First-principles data

free-standing (110) slab of tetragonal (P42/nmc) ZrO2 with 6 cation layers, indices based on a 3.6 × 3.6 × 5.2 Å unit cell, -3% in-plane biaxial strain, no adsorbates / HSE06 on r²SCAN+rVV10 geometries (remark: this method missed its lab check; it may have no barrier to the lower form; only metastable; the k-mesh can miss a band edge) / ionisation energy I from bulk E_v (mean of top and bottom faces): 9.03 eV